First-principles data

Within PBEsol, cubic SrAuP (space group P2_13, #198) is found to have a volume of 23.4 Å³ per atom.
Within PET-OMat-S (machine-learned potential), orthorhombic Fe6In2SnPb3 (space group Imm2, #44) (remark: not the ground state) is found to have a transverse speed of sound in a polycrystal of 2.115 km/s and an elastic Debye temperature of 261.0 K.
A Nb_Zn center in rhombohedral IGZO (space group R3m, #160) (site fraction 1/4) was studied in TASK (remark: doubtful: the moment doesn't fit the electron count, so bands are partly filled on this k-mesh), where its net spin moment of the cell equals 2.113 μB and its largest spin moment on one atom equals 1.589 μB.
rhombohedral HfZr3Ir2Ga6 (space group R3m, #160) was studied in PET-OMat-S (machine-learned potential), where its transverse speed of sound in a polycrystal equals 2.615 km/s and its elastic Debye temperature equals 337.4 K.
Within BEEF-vdW, an As_S center (next to 1 Ti and 2 Zr) in a sheet of Zr3TiS8 (site fraction 1/24) is found to have a work function of 6.52 eV.
Within r2SCAN, the (11-20) facet of rhombohedral Ga4BP5 (space group R3m, #160) (3.7-Å-thick slab) is found to have an ionization potential of 5.76 eV.
Within r2SCAN, a Nb_Sn center in triclinic TlHSnF6 (space group P1, #1) (site fraction 1/4) is found to have a net spin moment of the cell of 1 μB and a largest spin moment on one atom of 0.802 μB.
Within r2SCAN, SrCaGe4O10 (space group P1) (remark: doubtful) is found to have a volume of 11.8 Å³ per atom.
The (010) facet of monoclinic WGeAs (space group C2/m, #12) (6.5-Å-thick slab) was studied in PET-MAD-S 1.6 (machine-learned potential), where its surface energy equals 1.73 J/m².
The (10-10) facet of trigonal MgPb2Se3 (space group P-3m1, #164) (3.6-Å-thick slab) was studied in SG4, where its calculated smallest direct gap equals 0.891 eV.
triclinic InGa4BP6 (space group P1, #1) was studied in HSE06, where its calculated widest gap near the Fermi level equals 1.347 eV and its calculated gap between filled and empty levels equals 1.347 eV.
Within r2SCAN+D3(BJ), a neutral V_Ti center (next to 6 Se) in trigonal Hf3Ti2S2Se8 (space group P3m1, #156) (45-atom supercell, elemental reference states) is found to have a formation energy of 5.30 eV.